formula & space group & system & theory & remark & result \\
\hline
barium calcium copper silicide (BaCaCu$_2$Si$_2$) & P$\bar{3}$m1 & - & AM05 & - & minimum optical phonon frequency ω$_{min}$ at the Γ point (imaginary modes negative) 84.57 cm^-1 \\
lanthanum cobalt hydride (LaCoH$_6$) & R$\bar{3}$m & Zr$_\text{La}$, sublattice concentration 1/4 & r2SCAN & - & energy of substitution 3.30 eV \\
intermetallic Mg$_2$Ag$_2$In & P4/mbm & Sn$_\text{In}$, sublattice concentration 1/6 & r2SCAN+D3(BJ)-ATM & doubtful & near-Fermi-level density of states (DOS, window half-width ≈ 0.4 eV) 0.255 states/eV per atom \\
BaMg5Ni2 & C2/m & - & r2SCAN & - & calculated VBM–CBM gap 0.00 eV \\
HfSeH$_2$ & R$\bar{3}$m & two-dimensional (2D) nanosheet, 2 layers thick & r2SCAN+D3(BJ) & - & IP 5.78 eV \\
MoOBr4 & I4 & Cl substituting for O, 1 in 5 & LDA & doubtful & total spin magnetic moment of the cell 0.225 μ_B; maximum spin magnetic moment on a single atom 0.036 μ_B \\
Bi$_2$S$_2$Se(010) surface & Immm & 8.3 Å thin film & LDA & doubtful: it includes the strain energy of another functional's geometry & surface formation energy 0.35 J m⁻² \\
Al$_4$In$_2$P$_5$As & P3m1 & V$_\text{Al}^{0}$ (site 3 of 4), cell size N$_{atoms}$ = 48 & r2SCAN & doubtful: the moment doesn't fit the electron count, so bands are partly filled on this k-mesh & total spin magnetic moment of the cell 1.444 μ_B; maximum spin magnetic moment on a single atom 0.287 μ_B \\
Al$_2$GaB$_2$P$_5$ & Imm2 & - & PBEsol & - & volume 16.4 Å3/atom \\
titanium nickel antimonide (Ti$_2$Ni$_9$Sb) & P4/mmm & V$_\text{Ni}^{0}$ (site 2 of 4), cell size N$_{atoms}$ = 48 & PBEsol & - & near-Fermi-level density of states (DOS, window half-width ≈ 0.4 eV) 0.503 states/eV per atom \\
Zn$_5$MgSSe$_5$ & Cm & V$_\text{Se}^{0}$ (site 5 of 5), 36-atom supercell, referenced to the pure elements & r2SCAN+D3(BJ)-ATM & - & E$_f$ 4.04 eV \\
intermetallic FeCo$_5$Zn$_2$ & I4/mmm & - & PET-OMat-S (machine-learned potential) & - & minimum optical phonon frequency ω$_{min}$ at the Γ point (imaginary modes negative) 139.1 cm^-1 \\
double perovskite UZnBa$_2$O$_6$ & - & Zn$_\text{Ba}^{0}$, 30-atom supercell, referenced to the pure elements & HSE06 & doubtful: it includes the strain energy of another functional's geometry & E$_f$ 4.62 eV \\
KHTe & P1 & - & PBEsol & doubtful: the k-mesh, or the interpolation on it, may be too coarse & calculated energy gap between occupied and unoccupied states 0.114 eV \\
intermetallic Hf$_5$In & P4/mmm & - & PET-OMat-S (machine-learned potential) & without LO-TO splitting & top zone-centre optical mode 129 cm^-1 \\
InPd4Sb3 & - & (010) film, about 11 Å thick (on the ordered crystal's own axes), with As for the outermost Sb & PBEsol & - & nearest-neighbor distance averaged over all atoms 2.588 angstrom; thickness between the outermost atoms 10.19 angstrom; distance from a substituted site to the nearest host atom in the film 2.382 angstrom \\